First-principles data

crystal & space group & case & functional & calculated electronic band gap [eV] \\
\hline
Li$_4$GeO$_4$ & No. 2 & with the lattice vectors of Li$_4$SiO$_4$ & SCAN & 4.71 \\